First-principles data

Calculations on Pt2NiGa intermetallic (space group P4/mmm) with DFT-LDA yield a density of states within about 0.4 eV of the Fermi energy of 0.855 states/eV per atom.